{"compound": "α-cristobalite gallium(III) phosphate", "system": "uniaxial [010] strain of +1.6%, laterally clamped", "method": "SevenNet-0 (machine-learned potential)", "energy relative to the unstrained cell [meV/atom]": 0.468, "uniaxial stress, positive in tension [GPa]": 0.609}
{"compound": "CdZnSSe", "space_group": "P3m1", "system": "(0001) plane strained biaxially by +1%", "method": "Stillinger-Weber (force field)", "energy relative to the unstrained cell [meV/atom]": 2.020, "mean in-plane stress, positive in tension [GPa]": 1.367}
{"compound": "Ta2VC3", "space_group": "P-3m1", "system": "-2.4% uniaxial strain along [0001], other dimensions held", "method": "MACE-MPA-0 (machine-learned potential)", "energy relative to the unstrained cell [meV/atom]": 10.69, "uniaxial stress, positive in tension [GPa]": -13.86}
{"compound": "Dy2O2Te (dysprosium oxide telluride)", "space_group": "I4/mmm", "system": "+1.5% biaxial strain parallel to (001), zero out-of-plane strain", "method": "CHGNet 0.3.0 (machine-learned potential)", "energy relative to the unstrained cell [meV/atom]": 5.692, "mean in-plane stress, positive in tension [GPa]": 3.162}
{"compound": "Fe4Ni", "space_group": "Fmmm", "system": "+2% biaxial strain parallel to (001), zero out-of-plane strain", "method": "MACE-MPA-0 (machine-learned potential)", "energy relative to the unstrained cell [meV/atom]": 12.46, "mean in-plane stress, positive in tension [GPa]": 8.130}
{"compound": "3C-carborundum", "space_group": "F-43m", "system": "(111) plane strained biaxially by -2%", "method": "GFN1-xTB (tight binding)", "energy relative to the unstrained cell [meV/atom]": 14.36, "mean in-plane stress, positive in tension [GPa]": -10.52}
{"compound": "Ni4GeSi3", "space_group": "P21", "system": "(001) plane strained biaxially by -4.5%", "method": "GFN1-xTB (tight binding)", "remark": "doubtful: it relaxed to a cell whose proportions differ from the given one's by over 8%", "energy relative to the unstrained cell [meV/atom]": 15.53, "mean in-plane stress, positive in tension [GPa]": -4.057}
{"compound": "InGaAs2", "space_group": "P3m1", "system": "(11-20) plane strained biaxially by +3%", "method": "GFN1-xTB (tight binding)", "energy relative to the unstrained cell [meV/atom]": 14.85, "mean in-plane stress, positive in tension [GPa]": 3.115}
{"compound": "GaB5As6", "space_group": "Pmm2", "system": "-1% uniaxial strain along [001]", "method": "DFT (LDA)", "energy relative to the unstrained cell [meV/atom]": 0.963, "uniaxial stress, positive in tension [GPa]": -2.114}
{"compound": "Mo2SSe3", "system": "ultrathin sheet, uniaxial strain ε_xx = +1%, x ∥ shortest lattice vector", "method": "Stillinger-Weber (force field)", "energy relative to the unstrained cell [meV/atom]": 0.939, "uniaxial stress, positive in tension [N/m]": 0.972}
{"compound": "KLaSn2O6", "space_group": "P4/mmm", "system": "+2.25% shear strain between [110] and [001]", "method": "MACE-MPA-0+D3(BJ) (machine-learned potential)", "energy relative to the unstrained cell [meV/atom]": 1.597, "shear stress [GPa]": 1.681}
{"compound": "Ruddlesden-Popper dibarium stannate", "system": "(001) plane strained biaxially by -2.4%", "method": "rigid-ion Morse (force field)", "energy relative to the unstrained cell [meV/atom]": 13.90, "mean in-plane stress, positive in tension [GPa]": -6.005}
{"compound": "TiAl3C3", "space_group": "P63/mmc", "system": "+1% biaxial strain in the (0001) plane", "method": "MACE-MPA-0 (machine-learned potential)", "energy relative to the unstrained cell [meV/atom]": 3.235, "mean in-plane stress, positive in tension [GPa]": 4.558}
{"compound": "cubic stannous telluride", "system": "(110) plane strained biaxially by -2%", "method": "revPBE", "energy relative to the unstrained cell [meV/atom]": 6.604, "mean in-plane stress, positive in tension [GPa]": -1.609}
{"compound": "LaCo3B4O12", "space_group": "R32", "system": "(0001) plane strained biaxially by +3%", "method": "SevenNet-l3i5 (machine-learned potential)", "energy relative to the unstrained cell [meV/atom]": 13.94, "mean in-plane stress, positive in tension [GPa]": 7.253}
{"compound": "TiSSe", "system": "ultrathin sheet, +2% in-plane biaxial strain", "method": "GFN1-xTB (tight binding)", "energy relative to the unstrained cell [meV/atom]": 3.923, "mean in-plane stress, positive in tension [N/m]": 0.901}
{"compound": "Ti4NbN5", "space_group": "C2/m", "system": "uniaxial [100] strain of +2%", "method": "PET-OMAD-S (machine-learned potential)", "energy relative to the unstrained cell [meV/atom]": 3.473, "uniaxial stress, positive in tension [GPa]": 5.725}
{"compound": "CdHgSe2", "space_group": "R3m", "system": "-2% biaxial strain in the (0001) plane", "method": "PBE+D3(BJ)", "energy relative to the unstrained cell [meV/atom]": 5.975, "mean in-plane stress, positive in tension [GPa]": -1.575}
{"compound": "In2GaN2As", "space_group": "P3m1", "system": "uniaxial [0001] strain of -2%", "method": "PBE+D3", "energy relative to the unstrained cell [meV/atom]": 3.282, "uniaxial stress, positive in tension [GPa]": -2.837}
{"compound": "Mo6Al7", "space_group": "R-3m", "system": "uniaxial [11-20] strain of +1.6%", "method": "SevenNet-0 (machine-learned potential)", "energy relative to the unstrained cell [meV/atom]": -0.448, "uniaxial stress, positive in tension [GPa]": 1.338}
{"compound": "CaCdC2O6", "space_group": "R-3", "system": "+1% biaxial strain in the (10-10) plane", "method": "PET-OMat-S (machine-learned potential)", "energy relative to the unstrained cell [meV/atom]": 0.863, "mean in-plane stress, positive in tension [GPa]": 1.125}
{"compound": "Li2TaNbO6", "space_group": "R3", "system": "+1.5% shear strain between [1-100] and [11-20]", "method": "PET-OMAD-S (machine-learned potential)", "energy relative to the unstrained cell [meV/atom]": 0.567, "shear stress [GPa]": 1.192}
{"compound": "CaMgFeH6", "space_group": "F-43m", "system": "(110) plane strained biaxially by +0.75%", "method": "DFT-PBEsol", "energy relative to the unstrained cell [meV/atom]": 0.223, "mean in-plane stress, positive in tension [GPa]": 1.118}
{"compound": "BaSrTi2O6 (BST 50/50)", "space_group": "Fm-3m", "system": "(110) plane strained biaxially by +1.5%", "method": "DFT-PBE", "energy relative to the unstrained cell [meV/atom]": 5.732, "mean in-plane stress, positive in tension [GPa]": 4.942}